With PBEsol ΔSCF on r2SCAN+rVV10 geometries, we obtain for an O atom (in C9H17N2O3Zr; bonded to O and C; one of 2 alike) of the adsorbed product of the step O-Zr(C5H5)(NMe2)2* + O3 → O-Zr(NMe2)2(C5H5O3)* (earlier: ZrCp(NMe2)3 binds at O-H and loses NMe2 as HNMe2) on hydroxylated (-111) surface of monoclinic ZrO2 with 4.5 bridging OH groups per nm² (areal coverage of 0.75 per square nanometer) (remark: not checked against measurements; the product may have lower forms; less sure, as electrons probably drifted into a level that the hole pulls down) an O 1s core-level shift (CLS) from O bonded to O in the free O3 molecule of -3.65 eV.